{"formula": "wolframite-type zinc tungstate", "case": "-2.4% uniaxial strain along [001]", "xc": "r2SCAN+D3(BJ)", "mean electronic relative permittivity": 4.861, "long-wavelength refractive index (mean over directions)": 2.205, "measured": "unstrained ZnWO4 (P2/c): refractive index = 2.2"}
{"formula": "Ba2Sr2Ti2Te7Se", "sg": "P1", "xc": "DFT (PBEsol)", "remark": "doubtful", "mean electronic relative permittivity": 8.510, "long-wavelength refractive index (mean over directions)": 2.917}
{"formula": "CdTe", "sg": "R3m", "xc": "r2SCAN meta-GGA", "remark": "doubtful", "mean electronic relative permittivity": 7.412, "long-wavelength refractive index (mean over directions)": 2.723, "measured": "CdTe (F-43m): electronic permittivity = 7.3 (single crystal, 293 K, polished on cloth, infrared reflectivity); CdTe (zincblende, F-43m): refractive index = 2.75 (at 1400 nm, 300 K)"}
{"formula": "CaGa2Se2Te2", "sg": "Cccm", "xc": "DFT (PBEsol)", "remark": "doubtful", "mean electronic relative permittivity": 9.299, "long-wavelength refractive index (mean over directions)": 3.050}